Simulation summary

compound, space group, functional, remark, result
Zr₆Ge₂N, "P-31m, No. 162", SevenNet-0 (machine-learned potential), -, elastic constant C11 102.8 GPa; elastic constant C12 110.6 GPa; elastic constant C13 94.52 GPa; elastic constant C33 150.4 GPa; elastic constant C44 32.40 GPa
Pt₂MnSb, "Fm-3m, No. 225", DFT-PBEsol, doubtful: the cell is unstable against strain in DFT, elastic constant C11 139.0 GPa; elastic constant C12 168.1 GPa; elastic constant C44 36.10 GPa
Re₈V, "I4/mmm, No. 139", DFT (r2SCAN), doubtful: the cell is unstable against strain in DFT, elastic constant C11 360.9 GPa; elastic constant C12 419.0 GPa; elastic constant C13 310.7 GPa; elastic constant C33 474.9 GPa; elastic constant C44 183.3 GPa
PdRuTi₆, "Pm-3, No. 200", DFT-PBEsol, doubtful: the cell is unstable against strain in DFT, elastic constant C11 190.4 GPa; elastic constant C12 141.8 GPa; elastic constant C44 -250.8 GPa